{"formula": "cadmoselite (cadmium(II) selenide)", "case": "O interstitial", "xc": "HSE06", "distance from the O atom to its nearest neighbour, Se (charge +1) [Å]": 1.73, "distance from the O atom to its nearest neighbour, Se (charge 0) [Å]": 1.79}